Task: estimate the PET-OMAD-S (machine-learned potential) result for In4Ga2N3As3 in Cm, no. 8 (remark: without LO-TO splitting).
Answer: ω_max(Γ) 477 cm^-1

Q: What does PBE give for CdZnO2 in P3m1, no. 156 (under biaxial strain of +2.4% in the (0001) plane, other dimensions fixed) (remark: without LO-TO splitting)?
A: The ω_max(Γ) is 479 cm^-1.

Q: What does r2SCAN give for rock-salt germanium carbide (+3% (001) biaxial strain) (remark: without LO-TO splitting)?
A: The ω_max(Γ) is 349 cm^-1.

Task: estimate the PBEsol result for InAlN2 in C2/m, no. 12 (remark: without LO-TO splitting).
Answer: ω_max(Γ) 683 cm^-1